DFT results

Compound  Symmetry  Case  Theory  Remark  Result
gaseous Au(PMe3)  -  name: (trimethylphosphine)gold  ωB97M-V//ωB97X-D3(BJ)  not checked against measurements  VIE 5.67 eV; AIE 5.53 eV; AEA (anion consists of loosely bound fragments) 1.07 eV
Si dangling bond back-bonded to three O atoms near the Si(001)/SiO₂ interface, model 2  -  2.6 Å into the amorphous SiO2 from interface 1, total charge +1, reaction: Si-H + H on an anion → bare Si + H2  HSE06  one path at one site in one model; this method missed its lab check  energy of the transition state with respect to a lone neutral dangling bond, a free H₂ molecule and a hole at the Si VBM 0.16 eV; energy of the final configuration relative to an isolated uncharged dangling bond, H₂ in vacuum and a hole at the valence-band maximum of silicon -0.15 eV
gaseous PI  -  name: phosphorus monoiodide  binary-encounter-Bethe (BEB) theory on Hartree-Fock orbitals with an ωB97M-V threshold  not checked against measurements  maximum total electron ionization cross section σ_max 9.20 Å²; electron energy at which the ionization cross section peaks 53 eV
quartz (silicon dioxide)  P3₂21  interstitial Au atom (Auᵢ)  r2SCAN with HSE06 band edges  a lower state may be missing; such peaks were too low in GaN  PL band maximum ħω_max for radiative capture of a VBM hole in charge state -1 3.85 eV
SiOC(CH₃)(CHC(CH₃)(O))_ad → acac_ad + Si_ad on molybdenum (321)  -  acac: acetylacetonate  optB88-vdW//rev-vdW-DF2  the same calculation in rev-vdW-DF2 missed its lab check  energy barrier for the surface reaction from the adsorbed initial state 0.01 eV
Cl deposited randomly on bcc W(110) to an areal density of 4.4 atoms nm⁻² and annealed  -  ensemble average over 2 supercells, each 114 Å² in surface area  LAK + Boltzmann transport  the same calculation in r2SCAN missed its lab check  diffusivity of surface scattering, 1 - p (0 if perfectly specular) 0.412; surface-scattering contribution to the resistivity–thickness product per surface, thick-film limit, averaged over current directions 6.73 μΩ cm nm; Δρ·d per surface, thick-film limit, I ∥ [001] 8.15 μΩ cm nm; Δρ·d per surface, thick-film limit, I ∥ [11̄0] 5.30 μΩ cm nm
an isolated pair of neutral Be and Pd atoms  -  lowest electronic state found, relative to the separate atoms  scalar-relativistic CCSD(T)  not checked against measurements  V(r = 1.5 Å) -0.252 eV; V(r = 1.6 Å) -1.302 eV
gaseous MnF  -  name: manganese monofluoride  ωB97M-V//ωB97X-D3(BJ)  -  ground-state 2S + 1 value 7
Si(100)-(2×1), with one H on each dimer atom, then modified (added HCl: 2.5 per nm²)  -  recoil ejection of Cl from the surface, kick along the outward normal to the Cl atom, which has 1 Cl-Si bond to the surface and is outermost, 1.18 nm² cell at 0 K  r2SCAN molecular dynamics  this method missed its lab check on differences between elements' cohesive energies  threshold recoil energy (at which the Cl leaves as Cl2(SiH)) 4.67 eV
AlIr  Pm3̄m  Ir randomly substituted for Al, 6% of Al sites, equivalent to 2.8 per 100 total lattice sites, no thermal vibrations, isotropic average  PBEsol + Kubo-Greenwood  not checked against measurements; spin-orbit coupling, which is left out, would probably raise it; a cell changed shape, which a film might not allow  electrical resistivity in the T → 0 limit 124 micro-ohm cm; ratio of residual resistivity ρ0 to defect content 44 μΩ cm per % of sites
SnZnCa  P6₃/mmc  relaxed using the r2SCAN functional  r2SCAN + Boltzmann transport with a constant relaxation time  this method missed its lab check on Hall coefficients for a constant mean free path; the mean Hall coefficient's sign depends on the scattering that is assumed; so anisotropic that a polycrystal's value can lie far from the mean  ordinary Hall coefficient R0 at 295 K in a weak field parallel to a (negative for electron-like carriers) 81.6 ×10⁻¹⁰ m³/C; ordinary Hall coefficient R0 in the low-field limit (T = 295 K, H ∥ c, negative for electrons) 129 ×10⁻¹⁰ m³/C; 295 K ordinary Hall coeff. (low field, avg. over directions, − for electrons, + for holes) 97.3 ×10⁻¹⁰ m³/C
alpha-aluminium oxide  R3̄c  C-N pair (C_O–N_O), charge +1, spin 1, about C1 symmetry, nucleus: Al with 5 O at 1.84 to 2.00 Å and 1 C at 2.14 Å, 2.14 Å from the atom with the most spin  PBEsol on HSE06 geometries  the ground state is unsure; the sign means little, as η is near 1  ²⁷Al CQ 2.72 MHz
4H-silicon carbide  P6₃mc  O-O pair (Oᵢ–Oᵢ), 4H polytype, charge 0, Cs symmetry, local vibrational mode: the 2nd highest of 4  HSE06 at r2SCAN's lattice  -  harm. freq. 1139 1/cm
T-phase (P42/nmc) HfO₂ (100) film with 8 layers of metal ions and vacuum on both sides  -  indexing cell: 3.6 × 3.6 × 5.2 Å, supercell: 1×2, surfaces: bare  r2SCAN+rVV10  the same calculation in HSE06 missed its lab check; it may have no barrier to the lower form; only metastable; the k-mesh can miss a band edge  ionization energy (IE) from the bulk VBM to the higher of the two faces' vacuum levels 7.27 eV; IP (bulk VBM, lower-vacuum-level side) 6.80 eV
polar orthorhombic (Pca21) Hf₀.₅Zr₀.₅O₂ with Ga on 3.12% of the cation sites and Ta on 3.12% of the cation sites  -  stress-free, Hf₁₅Zr₁₅GaTaO₆₄ SQS supercell, one configuration  r2SCAN+rVV10  not checked against measurements  cell length a 5.249 Å; lattice constant b 5.027 Å; c-axis lattice parameter 5.054 Å
low-density a-InGaZnO₄ model with ρ = 4.75 g·cm⁻³  -  O atom (neighbours Ga at 1.92 Å (which has 4 O), In at 2.16 Å (5 O), In at 2.26 Å (5 O), In at 2.49 Å (5 O); 2.73 Å from the defect) at an O vacancy holding one H (charge +1; as H on metal; the missing O was bonded to 2 In, 1 Ga and 1 Zn; nearest metals Ga at 2.0 Å, In at 2.0 Å, In at 2.5 Å, Zn at 2.8 Å and Zn at 3.5 Å)  r2SCAN  such values missed their lab check; a learned potential made the glass  ¹⁷O C_Q 2.60 MHz; asymmetry parameter η of the electric field gradient tensor 0.70